TiW2Al6 intermetallic (space group C222), at 6 GPa by HSE06 => calculated VBM–CBM gap 0.00 eV
ScAgV2O7 (scandium silver vanadium oxide) (space group C2) by PBEsol => calculated VBM–CBM gap 1.72 eV
C6H11F6N2P (space group P21/c) by LDA => calculated VBM–CBM gap 4.83 eV
Na2LiCoH6 (sodium lithium cobalt hydride) (space group P-3m1) by HSE06 => calculated VBM–CBM gap 4.23 eV
SrHfPb2O6 (strontium hafnium lead oxide) (space group P4mm) by r2SCANh => calculated VBM–CBM gap 1.88 eV
Co4Ga3Al intermetallic (space group R-3m) by PBEsol => calculated VBM–CBM gap 0.00 eV
C20H10N4O2 (space group P-1), at 1 GPa by LDA => calculated VBM–CBM gap 1.11 eV
Hf3TiS8 (hafnium titanium sulfide), 2D slab by HSE06 => calculated VBM–CBM gap 1.60 eV